Calculated properties

- tetragonal YTe2 (P4/nmm): r²SCAN+rVV10 theoretical density 6.59 g/cm³, ΔE vs. competing phases 40 meV per atom, cohesive energy of the solid 4.49 eV per atom, DOS at the Fermi level 0.16 per eV per atom
- monoclinic NaTa4O8 (Cm): r2SCAN theoretical density 9.22 g/cm³, ΔE vs. competing phases -10 meV per atom, cohesive energy of the solid 7.12 eV per atom, DOS at the Fermi level 0.12 per eV per atom
- rhombohedral La15Cu16AlO48 (R3): r²SCAN+U theoretical density 7.05 g/cm³, ΔE vs. competing phases 56 meV per atom
- orthorhombic Pd2S3 (Cmcm): r²SCAN+rVV10 theoretical density 5.14 g/cm³, ΔE vs. competing phases 74 meV per atom, cohesive energy of the solid 3.94 eV per atom
- A15 Nb3Rh: r2SCAN theoretical density 9.29 g/cm³, ΔE vs. competing phases -28 meV per atom, cohesive energy of the solid 6.50 eV per atom, DOS at the Fermi level 0.56 per eV per atom
- cubic Gd3Sn (Pm-3m): r2SCAN theoretical density 8.41 g/cm³, ΔE vs. competing phases 20 meV per atom, cohesive energy of the solid 4.36 eV per atom, DOS at the Fermi level 0.47 per eV per atom
- orthorhombic LiGeSbTe3 (Imm2): r²SCAN+rVV10 theoretical density 5.89 g/cm³, ΔE vs. competing phases 36 meV per atom, cohesive energy of the solid 3.00 eV per atom, DOS at the Fermi level 0.04 per eV per atom
- arsenopyrite-type IrN2: r2SCAN theoretical density 13.32 g/cm³, ΔE vs. competing phases 315 meV per atom, cohesive energy of the solid 5.24 eV per atom
- orthorhombic Ti3SiN (Cmcm): LDA theoretical density 4.95 g/cm³, ΔE vs. competing phases -45 meV per atom, DOS at the Fermi level 0.45 per eV per atom
- schafarzikite (FeSb2O4): r²SCAN+U theoretical density 5.40 g/cm³, ΔE vs. competing phases -15 meV per atom; vs expt.: density = 5.53 g/cm³ (schafarzikite, single crystal)
- rhombohedral Mn3Co2 (R-3m): r2SCAN theoretical density 7.60 g/cm³, ΔE vs. competing phases 84 meV per atom, cohesive energy of the solid 3.94 eV per atom, DOS at the Fermi level 0.70 per eV per atom
- orthorhombic RbGaO2 (Pbca): r2SCAN theoretical density 4.80 g/cm³, ΔE vs. competing phases -84 meV per atom, cohesive energy of the solid 4.33 eV per atom
- monoclinic Zn2BeO3 (Cc): r2SCAN theoretical density 5.28 g/cm³, ΔE vs. competing phases 49 meV per atom, cohesive energy of the solid 4.58 eV per atom
- TaNi15Sb4 (P4/mmm): r2SCAN theoretical density 10.29 g/cm³, ΔE vs. competing phases 36 meV per atom, cohesive energy of the solid 4.53 eV per atom, DOS at the Fermi level 0.68 per eV per atom
- monoclinic Sc5TiN6 (C2/m): revTPSS theoretical density 4.50 g/cm³, DOS at the Fermi level 0.14 per eV per atom
- Sr7MgRu8F48 (P1): r2SCAN theoretical density 4.61 g/cm³, ΔE vs. competing phases 20 meV per atom, cohesive energy of the solid 4.50 eV per atom